DFT results

Crystal  Symmetry  Case  Method  Remark  Result  experiment
monoclinic BaHfBi2O8  #12  -  r2SCAN  doubtful  one-third of the trace of the high-frequency dielectric tensor 5.124; directionally averaged long-wavelength refractive index 2.264  -
Ga2AlBP4  R3m  -  PBEsol  doubtful  one-third of the trace of the high-frequency dielectric tensor 10.18; directionally averaged long-wavelength refractive index 3.191  -
cubic PbTiF6  #225  +3% uniaxial strain along [001]  PBEsol  -  one-third of the trace of the high-frequency dielectric tensor 2.491; directionally averaged long-wavelength refractive index 1.578; min. optical phonon freq. at Γ (imag. as negative) -31.53 cm-1  -
RbSbO2  C2/c  -  r2SCAN  -  one-third of the trace of the high-frequency dielectric tensor 3.390; directionally averaged long-wavelength refractive index 1.841  -
tetragonal NaCuC2  #123  +1% uniaxial strain along [100]  r2SCAN+D4  doubtful  one-third of the trace of the high-frequency dielectric tensor 4.587; directionally averaged long-wavelength refractive index 2.142  -
orthorhombic CsKZnSiTe4  #23  -  N12  -  one-third of the trace of the high-frequency dielectric tensor 6.215; directionally averaged long-wavelength refractive index 2.493  -
rhombohedral Ca2CdTeO6  #146  -  r2SCAN+D3(BJ)  -  one-third of the trace of the high-frequency dielectric tensor 3.770; directionally averaged long-wavelength refractive index 1.942; double refraction (ne − no) -0.023  -
trigonal MgCd7SSe7  #156  -  PBEsol  doubtful  one-third of the trace of the high-frequency dielectric tensor 7.125; orientation-averaged phonon thermal conductivity at 300 K 4.693 W/mK; κL perpendicular to c at 300 K 5.202 W/mK; κL along the c axis at 300 K 3.675 W/mK; κl,avg (300 K, no isotope scattering) 4.792 W/mK; directionally averaged long-wavelength refractive index 2.669  -
AgAlSiTe2Se2  C2  -  r2SCAN  -  one-third of the trace of the high-frequency dielectric tensor 7.230; directionally averaged long-wavelength refractive index 2.689  -
trigonal Cs2KYNb2O8  #156  -  r2SCAN  -  one-third of the trace of the high-frequency dielectric tensor 3.122; directionally averaged long-wavelength refractive index 1.767; double refraction (ne − no) 0.003  -
monoclinic KNaSb2O4  #5  -  r2SCAN+D3(BJ)-ATM  -  one-third of the trace of the high-frequency dielectric tensor 3.537; directionally averaged long-wavelength refractive index 1.881  -
rhombohedral CuGaC4PN3  #160  -  r2SCAN  -  one-third of the trace of the high-frequency dielectric tensor 2.873; directionally averaged long-wavelength refractive index 1.695; double refraction (ne − no) 0.238  -
tetragonal RbLiMgSe2  #119  -  PBEsol  -  one-third of the trace of the high-frequency dielectric tensor 4.351; directionally averaged long-wavelength refractive index 2.086; double refraction (ne − no) -0.082  -
monoclinic Sc2S3  #12  -1.5% uniaxial strain along [010]  PBEsol  doubtful  one-third of the trace of the high-frequency dielectric tensor 8.573; directionally averaged long-wavelength refractive index 2.928  -
monoclinic BaCaAg4S4  #12  -  PBEsol  doubtful  one-third of the trace of the high-frequency dielectric tensor 8.086; directionally averaged long-wavelength refractive index 2.844  -
tetragonal CaCu2SiSe4  #121  -  HLE16  -  one-third of the trace of the high-frequency dielectric tensor 5.472; directionally averaged long-wavelength refractive index 2.339  -
monoclinic RbKNa2MgZn3P4  #8  -  r2SCAN  doubtful  one-third of the trace of the high-frequency dielectric tensor 7.015; directionally averaged long-wavelength refractive index 2.648  -
Al3GaC2O2  Fmm2  +1.6% uniaxial strain along [010], other dimensions held  AM05  doubtful  one-third of the trace of the high-frequency dielectric tensor 5.806; directionally averaged long-wavelength refractive index 2.410  -
tetragonal Sr4SbTe2Cl  #139  +2.4% biaxial strain in the (100) plane, other dimensions held  PBEsol  doubtful  one-third of the trace of the high-frequency dielectric tensor 6.336; directionally averaged long-wavelength refractive index 2.517  -
orthorhombic GeS2  #33  -  PBEsol  -  one-third of the trace of the high-frequency dielectric tensor 6.385; directionally averaged long-wavelength refractive index 2.527  GeS2 (amorphous): refractive index = 2.1635 (at 532 nm)
Cd2Mg2SeTe3  R3m  -  PBEsol  doubtful  one-third of the trace of the high-frequency dielectric tensor 6.865; directionally averaged long-wavelength refractive index 2.620  -
rhombohedral In2LuAlSe6  #146  -  PBEsol  doubtful  one-third of the trace of the high-frequency dielectric tensor 10.92; directionally averaged long-wavelength refractive index 3.304  -
tetragonal CsPbBr3  #140  +0.8% biaxial strain in the (110) plane  PBEsol  -  one-third of the trace of the high-frequency dielectric tensor 4.595; directionally averaged long-wavelength refractive index 2.144  -
NaAlPH  P63mc  at 7.5 GPa  AK13  -  one-third of the trace of the high-frequency dielectric tensor 4.617; directionally averaged long-wavelength refractive index 2.149; double refraction (ne − no) -0.402  -
monoclinic Cs3LaLu2S6  #8  -  GAM  -  one-third of the trace of the high-frequency dielectric tensor 4.634; directionally averaged long-wavelength refractive index 2.153  -
Si2CN4  Aea2  -  EV93  -  one-third of the trace of the high-frequency dielectric tensor 3.401; directionally averaged long-wavelength refractive index 1.844  -
orthorhombic Sr2HfO4  #55  -  r2SCAN+D3(BJ)  -  one-third of the trace of the high-frequency dielectric tensor 3.721; directionally averaged long-wavelength refractive index 1.929  -
monoclinic Zn5Se3STe  #8  -1% biaxial strain in the (001) plane  PBEsol  doubtful  one-third of the trace of the high-frequency dielectric tensor 7.572; directionally averaged long-wavelength refractive index 2.752  -
orthorhombic MgCd3S2Se2  #42  -  PBEsol  doubtful  one-third of the trace of the high-frequency dielectric tensor 6.192; directionally averaged long-wavelength refractive index 2.488  -
trigonal TiPt2O6  #162  -  PBEsol  doubtful  one-third of the trace of the high-frequency dielectric tensor 12.11; orientation-averaged phonon thermal conductivity at 300 K 33.12 W/mK; κL perpendicular to c at 300 K 38.80 W/mK; κL along the c axis at 300 K 21.77 W/mK; κl,avg (300 K, no isotope scattering) 33.64 W/mK; directionally averaged long-wavelength refractive index 3.481  -
tetragonal MgGa2Te4  #82  -  r2SCAN  -  one-third of the trace of the high-frequency dielectric tensor 7.571; directionally averaged long-wavelength refractive index 2.752  -
triclinic Y3ScS8  #1  -  r2SCAN  -  one-third of the trace of the high-frequency dielectric tensor 6.646; directionally averaged long-wavelength refractive index 2.578  -